Relaxed structures from a DFT study of HCO adsorbed on Si-terminated Mo5Si3(110)

They can include metastable forms and reference structures, such as a clean host or a free molecule. Learned potentials proposed many of the starting structures, and made any amorphous part.

A slab (CHMo30OSi24), relaxed in rev-vdW-DF2 with the first 21 atoms held:
57
Lattice="10.0396 0 0 -0.743 10.012 0 0 0 22.5" pbc="T T F"
Si 9.141 0.834 6
Si 7.344 2.503 6
Si 5.547 4.172 6
Si 3.75 5.84 6
Si 1.953 7.509 6
Si 0.156 9.178 6
Mo 6.842 0.161 7.01
Mo 1.4 1.508 7.01
Mo 3.248 3.498 7.01
Mo 7.846 4.845 7.01
Mo -0.346 6.835 7.01
Mo 4.251 8.183 7.01
Si 4.121 0.834 7.129
Si 0.527 4.172 7.129
Si 6.973 7.509 7.129
Mo 8.93 2.409 8.058
Mo 5.758 2.597 8.058
Mo 5.335 5.746 8.058
Mo 2.164 5.935 8.058
Mo 1.741 9.083 8.058
Mo 8.61 9.272 8.058
Mo 5.005 0.004 9.443
Si 0.774 0.828 9.382
Si 7.457 0.822 9.389
Mo 3.235 1.65 9.42
Mo 1.406 3.349 9.429
Si 3.874 4.176 9.381
Si 7.214 4.171 9.382
Mo -0.359 4.987 9.429
Mo 7.852 6.685 9.419
Si 0.284 7.509 9.381
Si 3.629 7.512 9.394
Mo 6.079 8.329 9.443
Mo 8.924 2.403 10.721
Mo 5.752 2.566 10.732
Mo 2.151 5.92 10.713
Mo 8.579 9.264 10.732
Mo 5.32 5.791 10.76
Mo 1.788 9.071 10.759
Mo 1.404 1.506 11.734
Mo 3.228 3.468 11.725
Mo 7.843 4.849 11.734
Mo -0.374 6.813 11.725
Si 4.093 0.867 11.803
Si 0.518 4.162 11.84
Si 7.008 7.483 11.803
Mo 6.829 0.147 11.912
Mo 4.219 8.148 11.908
Si 5.538 4.161 12.738
Si 0.146 9.168 12.738
Si 9.17 0.838 12.773
Si 7.345 2.532 12.773
Si 3.692 5.766 12.79
Si 1.883 7.446 12.79
C 5.515 9.537 13.841
O 4.654 8.613 13.968
H 5.894 9.939 14.808

A slab (CHMo30OSi24), relaxed in rev-vdW-DF2 with the first 21 atoms held:
57
Lattice="10.0396 0 0 -0.743 10.012 0 0 0 22.5" pbc="T T F"
Si 9.141 0.834 6
Si 7.344 2.503 6
Si 5.547 4.172 6
Si 3.75 5.84 6
Si 1.953 7.509 6
Si 0.156 9.178 6
Mo 6.842 0.161 7.01
Mo 1.4 1.508 7.01
Mo 3.248 3.498 7.01
Mo 7.846 4.845 7.01
Mo -0.346 6.835 7.01
Mo 4.251 8.183 7.01
Si 4.121 0.834 7.129
Si 0.527 4.172 7.129
Si 6.973 7.509 7.129
Mo 8.93 2.409 8.058
Mo 5.758 2.597 8.058
Mo 5.335 5.746 8.058
Mo 2.164 5.935 8.058
Mo 1.741 9.083 8.058
Mo 8.61 9.272 8.058
Mo 5.002 0.02 9.411
Si 0.779 0.827 9.382
Si 7.469 0.831 9.375
Mo 3.242 1.656 9.431
Mo 1.403 3.354 9.434
Si 3.861 4.191 9.391
Si 7.22 4.169 9.378
Mo -0.352 4.991 9.432
Mo 7.856 6.693 9.422
Si 0.308 7.508 9.396
Si 3.608 7.503 9.395
Mo 6.082 8.319 9.422
Mo 8.938 2.419 10.736
Mo 5.735 2.564 10.725
Mo 5.38 5.745 10.742
Mo 8.575 9.251 10.719
Mo 2.168 5.932 10.839
Mo 1.764 9.125 10.779
Mo 6.824 0.141 11.727
Mo 1.413 1.541 11.733
Mo 3.22 3.4 11.73
Mo 7.861 4.849 11.735
Mo -0.457 6.799 11.726
Si 4.141 0.793 11.849
Si 0.523 4.177 11.835
Si 6.95 7.507 11.839
Mo 4.324 8.204 11.76
Si 5.547 4.114 12.745
Si 0.07 9.176 12.734
Si 9.129 0.839 12.755
Si 7.339 2.488 12.76
Si 3.824 5.753 12.758
Si 1.766 7.537 12.758
C 3.886 7.299 13.825
O 2.548 7.611 14.251
H 4.609 7.452 14.634

A slab (CHMo30OSi24), relaxed in rev-vdW-DF2 with the first 21 atoms held:
57
Lattice="10.0396 0 0 -0.743 10.012 0 0 0 22.5" pbc="T T F"
Si 9.141 0.834 6
Si 7.344 2.503 6
Si 5.547 4.172 6
Si 3.75 5.84 6
Si 1.953 7.509 6
Si 0.156 9.178 6
Mo 6.842 0.161 7.01
Mo 1.4 1.508 7.01
Mo 3.248 3.498 7.01
Mo 7.846 4.845 7.01
Mo -0.346 6.835 7.01
Mo 4.251 8.183 7.01
Si 4.121 0.834 7.129
Si 0.527 4.172 7.129
Si 6.973 7.509 7.129
Mo 8.93 2.409 8.058
Mo 5.758 2.597 8.058
Mo 5.335 5.746 8.058
Mo 2.164 5.935 8.058
Mo 1.741 9.083 8.058
Mo 8.61 9.272 8.058
Mo 4.999 0.019 9.422
Si 0.787 0.842 9.389
Si 7.473 0.834 9.378
Mo 3.233 1.66 9.434
Si 3.867 4.159 9.389
Si 7.21 4.183 9.37
Mo -0.364 4.999 9.411
Mo 7.845 6.699 9.42
Si 0.268 7.518 9.37
Si 3.627 7.504 9.378
Mo 6.088 8.331 9.426
Mo 1.396 3.365 9.563
Mo 8.963 2.457 10.721
Mo 5.755 2.589 10.727
Mo 5.322 5.751 10.708
Mo 2.118 5.898 10.721
Mo 1.75 9.088 10.727
Mo 8.604 9.285 10.708
Mo 6.838 0.162 11.731
Mo 7.798 4.857 11.725
Mo -0.361 6.882 11.725
Mo 4.251 8.186 11.731
Si 4.152 0.805 11.816
Mo 1.417 1.432 11.824
Mo 3.325 3.486 11.824
Si 6.965 7.516 11.83
Si 0.321 4.363 11.982
Si 9.131 0.859 12.736
Si 7.367 2.513 12.746
Si 3.725 5.849 12.736
Si 1.945 7.485 12.746
Si 5.567 4.179 12.783
Si 0.15 9.157 12.783
C 1.931 2.869 13.343
O 0.908 3.818 13.495
H 2.292 2.534 14.328

A slab (CHMo30OSi24), relaxed in rev-vdW-DF2 with the first 21 atoms held:
57
Lattice="10.0396 0 0 -0.743 10.012 0 0 0 22.5" pbc="T T F"
Si 9.141 0.834 6
Si 7.344 2.503 6
Si 5.547 4.172 6
Si 3.75 5.84 6
Si 1.953 7.509 6
Si 0.156 9.178 6
Mo 6.842 0.161 7.01
Mo 1.4 1.508 7.01
Mo 3.248 3.498 7.01
Mo 7.846 4.845 7.01
Mo -0.346 6.835 7.01
Mo 4.251 8.183 7.01
Si 4.121 0.834 7.129
Si 0.527 4.172 7.129
Si 6.973 7.509 7.129
Mo 8.93 2.409 8.058
Mo 5.758 2.597 8.058
Mo 5.335 5.746 8.058
Mo 2.164 5.935 8.058
Mo 1.741 9.083 8.058
Mo 8.61 9.272 8.058
Mo 4.995 0.009 9.408
Si 0.765 0.841 9.389
Si 7.46 0.825 9.435
Mo 3.24 1.653 9.417
Mo 1.407 3.357 9.43
Si 3.863 4.187 9.381
Si 7.231 4.162 9.395
Mo -0.354 4.99 9.431
Mo 7.855 6.696 9.421
Si 0.287 7.506 9.38
Si 3.633 7.504 9.381
Mo 6.091 8.331 9.416
Mo 5.72 2.583 10.73
Mo 5.362 5.775 10.734
Mo 2.159 5.931 10.732
Mo 1.771 9.104 10.724
Mo 8.613 9.242 10.736
Mo 8.938 2.406 10.816
Mo 1.527 1.558 11.724
Mo 3.231 3.489 11.737
Mo 7.896 4.972 11.741
Mo -0.354 6.82 11.738
Mo 4.295 8.234 11.732
Si 4.139 0.825 11.813
Si 0.541 4.182 11.825
Si 6.966 7.543 11.816
Mo 6.786 0.102 11.903
Si 7.317 2.683 12.687
Si 5.541 4.228 12.742
Si 0.228 9.179 12.737
Si 9.349 0.854 12.757
Si 3.755 5.862 12.757
Si 1.976 7.517 12.756
C 7.901 0.371 13.796
O 6.899 1.369 13.802
H 7.055 9.658 14.607

A slab (CHMo30OSi24), relaxed in rev-vdW-DF2 with the first 21 atoms held:
57
Lattice="10.0396 0 0 -0.743 10.012 0 0 0 22.5" pbc="T T F"
Si 9.141 0.834 6
Si 7.344 2.503 6
Si 5.547 4.172 6
Si 3.75 5.84 6
Si 1.953 7.509 6
Si 0.156 9.178 6
Mo 6.842 0.161 7.01
Mo 1.4 1.508 7.01
Mo 3.248 3.498 7.01
Mo 7.846 4.845 7.01
Mo -0.346 6.835 7.01
Mo 4.251 8.183 7.01
Si 4.121 0.834 7.129
Si 0.527 4.172 7.129
Si 6.973 7.509 7.129
Mo 8.93 2.409 8.058
Mo 5.758 2.597 8.058
Mo 5.335 5.746 8.058
Mo 2.164 5.935 8.058
Mo 1.741 9.083 8.058
Mo 8.61 9.272 8.058
Mo 5 0.022 9.416
Si 0.765 0.841 9.37
Si 7.471 0.84 9.383
Mo 3.218 1.656 9.442
Si 3.861 4.157 9.396
Si 7.215 4.172 9.379
Mo -0.37 5.004 9.412
Mo 7.842 6.693 9.419
Si 0.262 7.527 9.371
Si 3.625 7.521 9.374
Mo 6.087 8.335 9.424
Mo 1.391 3.362 9.521
Mo 8.963 2.445 10.75
Mo 5.754 2.601 10.738
Mo 5.326 5.744 10.717
Mo 2.147 5.915 10.685
Mo 8.608 9.274 10.723
Mo 1.73 9.105 10.756
Mo 6.84 0.158 11.73
Mo 7.811 4.87 11.735
Mo -0.378 6.846 11.714
Mo 4.264 8.196 11.72
Si 4.187 0.783 11.787
Mo 1.413 1.401 11.796
Si 6.961 7.515 11.826
Mo 3.214 3.456 11.866
Si 0.364 4.297 11.921
Si 3.768 5.872 12.723
Si 1.95 7.465 12.73
Si 9.118 0.822 12.763
Si 7.357 2.51 12.767
Si 5.542 4.169 12.791
Si 0.124 9.114 12.823
C 1.558 3.851 13.327
O 2.019 2.576 13.445
H 1.708 4.476 14.222
